First-principles data

TaLi2O3 [C2/m, monoclinic] | GGA-PBEsol | minimum optical phonon frequency ω_min at the Γ point (imaginary modes negative) 115.1 cm⁻¹
W2NbS5Te [Cm, monoclinic] | r²SCAN (remark: doubtful: it includes the strain energy of another functional's geometry) | formation energy from the elements -0.87 eV/atom
Ba3CaCo2Na2N2 [Fmmm] | r²SCAN (remark: doubtful: the cell and its end members may not have kept one structure) | enthalpy of mixing ΔH_mix from the P4/mmm end members Ba2CoNaN and Ca2CoNaN 32.48 meV atom⁻¹
Ti6PtGe2 [P-62m], neutral Ti-on-Ge antisite, 27-atom cell | r²SCAN | DOS within ~0.4 eV of EF 0.957 states/eV per atom